First-principles data

1. interstitial hydrogen in amorphous InGaZnO4, realization no. 4 of the 168-atom cell: HSE06 (remark: a learned potential made the glass; not checked against measurements; the RPA puts such levels lower in energy) transition level below conduction band (+1/-1, between each charge's most stable site, counting only the hydride at -1) -0.89 eV, transition level below conduction band (+1/-1, between each charge's most stable site) -0.60 eV
2. interstitial oxygen in amorphous indium gallium oxide (In:Ga = 1:1), site with a peroxide configuration at q = 0, O–Ga = 1.91 Å and O–In = 2.34 Å on one O, O–In = 2.13 and 2.28 Å on the other: HSE06 (relaxed in HSE06) (remark: a learned potential made the glass; not checked against measurements, and a related check on crystals missed; the RPA puts such levels lower in energy; one site in one model; includes a lasting rearrangement of the glass) transition level below conduction band (0/-2) 1.24 eV
3. fluorine substituting for oxygen in amorphous indium gallium zinc oxide (In:Ga:Zn = 1:3:2), 3-fold O site, pre-defect distances 1.82/1.83 Å to Ga and 1.99 Å to Zn: HSE06 (remark: a learned potential made the glass; not checked against measurements; one site in one model; the ion has left its site, so it's more like an interstitial near a neutral vacancy) transition level below conduction band (+1/-1) -0.23 eV
4. oxygen vacancy in amorphous In–Ga–O (In:Ga = 1:2), realization no. 2 of the 180-atom cell: HSE06 (relaxed in HSE06) (remark: a learned potential made the glass; not checked against measurements; the RPA puts such levels lower in energy; corrected for the glass's own relaxation) transition level below conduction band (+2/0, between each charge's most stable site) 0.04 eV
5. an interstitial O2 molecule in amorphous In-Zn oxide (In:Zn = 1:1), at a site beside a void where it rests at charge 0 as a triplet O2 molecule, with O bonded to no metal, and O bonded to no metal: HISS (remark: a learned potential made the glass; not checked against measurements, and a related check on crystals missed; one site in one model) transition level below conduction band (0/-2) 0.52 eV, transition level below conduction band (0/-1) 0.33 eV, transition level below conduction band (-1/-2) 0.71 eV
6. fluorine substituting for oxygen in amorphous Ga2O3, at the oxygen site whose three bonds to gallium measured 1.83, 1.91 and 1.92 Å before defect formation: HSE06 (relaxed in HSE06) (remark: a learned potential made the glass; not checked against measurements; one site in one model; the ion has left its site, so it's more like an interstitial near a neutral vacancy) transition level below conduction band (+1/-1) 0.12 eV
7. an interstitial O2 molecule in amorphous In-Ga-Zn oxide (In:Ga:Zn = 1:4:1), at a site beside a void where it rests at charge 0 as a triplet O2 molecule, with O bonded to no metal, and O bonded to no metal: r2SCAN (remark: a learned potential made the glass; not checked against measurements, and a related check on crystals missed; one site in one model) transition level below conduction band (0/-2) 0.46 eV, transition level below conduction band (0/-1) 0.44 eV, transition level below conduction band (-1/-2) 0.49 eV
8. amorphous indium zinc oxide (2:1 In:Zn) with one O replaced by N, at the oxygen site whose three bonds to indium measured 2.09, 2.09 and 2.12 Å before defect formation: DD-PBE0 (remark: a learned potential made the glass; not checked against measurements, and a related check on crystals missed; a single hole may be bound too weakly; one site in one model) transition level below conduction band (+1/0) 0.12 eV, transition level above valence band (+1/0) 2.37 eV